Calculated properties

| crystal | system | theory | remark | defect charge q stable over the whole Al0.25Ga0.75N bandgap [e] |
|---|---|---|---|---|
| N vacancy plus O close to the interface between Si3N4 and a polar face of Al0.25Ga0.75N | interface 1: metal-face Al0.25Ga0.75N(0001)/Si3N4, 1.4 Å into Al0.25Ga0.75N | r2SCAN | one site in one model; shallow levels aren't counted | 1 |